Calculated properties

crystal & symmetry & system & theory & remark & result \\
\hline
AsCl$_5$ & P6$_3$/mmc & - & MS0 & - & CBM effective mass 0.63 m0 \\
ZnH$_{12}$TeO$_9$ & R3 & - & TASK & doubtful & CBM effective mass 2.23 m0 \\
cesium rubidium technetium oxide (CsRb$_2$TcO$_4$) & I-4 & - & r²SCAN & - & CBM effective mass 1.61 m0 \\
lithium silver indium selenide (LiAgIn$_2$Se$_4$) & I-4 & +2% biaxial strain in the (100) plane & r²SCAN & - & atomic volume 27.5 Å³/atom \\